Calculated properties

According to TPSS, tetragonal ordered Hf0.5Zr0.5O2 (I41/a, no. 88) has a CBM effective mass of 0.85 mₑ.

At the GGA-PBE level, cubic Eu-Hg-Al compound Eu2HgAl (Fm-3m, no. 225) shows a ⟨vF⟩ of 2.053 10⁵ m/s and a largest single-site spin moment (m_max) of 6.548 Bohr magnetons.

At the GGA-PBE level, MnFeGe2 (P21) (+0.8% uniaxial strain along [100]) shows a volume per atom of 13.1 Å^3/atom.

At the PBE+U level, monoclinic cadmium iron molybdenum oxide (Cd4Fe6MoO16) (C2, no. 5) shows a largest single-site spin moment (m_max) of 4.230 Bohr magnetons.